[PBEsol] Ba2SrCu3As3 in R32, R32 ordering, 42% unlike pairs: V/N = 23 Å3/atom
[r2SCAN+rVV10] ZrCoNi6 in P4/mmm: magnetization M = 0.5 Bohr magnetons per atom
[r2SCAN] Sr2LaRuO6 in P-1: V/N = 15 Å3/atom
[Stillinger-Weber (force field)] Zn3STe2 in C222, (001)-plane biaxial strain: -0.75% (remark: doubtful: it relaxed to a cell whose proportions differ from the given one's by over 8%): strain energy E_s = 0.776 meV per atom, direction-averaged in-plane stress σ_ip (positive for tension) = -0.692 GPa